| Compound | Case | Functional | Remark | Initial-state O 1s binding-energy shift (relative to its element's mean in the defect-free film) [eV] | Initial-state O 1s binding-energy shift (relative to the same atom without the defect) [eV] |
|---|---|---|---|---|---|
| InGaZnO4 (amorphous, quench rate = 270 K/ps) | O atom (neighbours Ga at 1.84 Å (which has 4 O), Zn at 1.97 Å (4 O), In at 2.08 Å (3 O); 2.93 Å from the defect) at an O vacancy holding one H (charge -1; as H on metal; the missing O was bonded to 1 In and 3 Zn; nearest metals In at 1.6 Å, In at 1.8 Å, Zn at 2.0 Å, Zn at 3.6 Å and In at 3.9 Å) | r2SCAN | not checked against measurements; a learned potential made the glass; metals trap two of the electrons, and in HSE06 such forms are almost never as stable as charge +1; includes a lasting rearrangement of the glass; without the cell's charged background, about 0.2 eV higher per unit of positive charge; with the core hole its sign may differ | 0.56 | 0.84 |